DFT results

DFT-HSE06 predicts that Ce on W's site in 2H-WSe2 (P63/mmc) has a shortest Ce–Se separation, defect charge 0 of 2.70 Å, an off-center displacement of Ce (charge state 0) of 0.00 Å, a shortest Ce–Se separation, defect charge -1 of 2.71 Å, an off-center displacement of Ce (charge state -1) of 0.02 Å, a shortest Ce–Se separation, defect charge -2 of 2.70 Å and an off-center displacement of Ce (charge state -2) of 0.02 Å.